| Formula | Space group | Functional | N(E) within ~0.2 eV of EF [states/eV per atom] |
|---|---|---|---|
| AlBP2 | C2/m | LDA | 0.062 |